According to r2SCAN meta-GGA, Zr4SnC2Se [P-6m2] (biaxially strained by -0.75% in the (0001) plane) has a lattice constant a of 3.404 Å, a lattice constant c of 13.68 Å, a density of 7.098 g/cm³, a mean distance to the nearest neighbour of 2.476 Å, a shortest distance from Zr to its first shell of neighbours of 2.318 Å and a longest distance from Zr to its first shell of neighbours of 2.322 Å.

At the r2SCAN+D3(BJ) level, Cu2VTe3 [P2_1/m] (remark: doubtful: it includes the strain energy of another functional's geometry) shows an energy of formation of -0.25 eV/atom.

At the PET-OMat-S (machine-learned potential) level, TaPd8 [I4/mmm] shows a lowest optical phonon at the zone centre (negative if imaginary) of 103.8 cm⁻¹.

According to HSE06 hybrid DFT, HfTi2Cr2N5 [R3m] (biaxially strained by +1.6% in the (0001) plane) has a volume of 9.9 Å³/atom.